Calculated properties

* inner-site W_N defect in an isolated WSi2N4 monolayer: r2SCAN+rVV10 with spin–orbit coupling (remark: such values missed their lab check) transition level above valence band (+1/0) 0.21 eV, transition level below conduction band (+1/0) 2.02 eV, transition level relative to the vacuum level (+1/0) -5.01 eV, transition level above valence band (0/-1) 1.61 eV, transition level below conduction band (0/-1) 0.62 eV, transition level relative to the vacuum level (0/-1) -3.60 eV
* CH3CH(CH3)CH2C(CH3)CH3/Ru(10-11): rev-vdW-DF2 (remark: this method missed its lab check) formation energy (against CH4(g) and H2(g)) 3.55 eV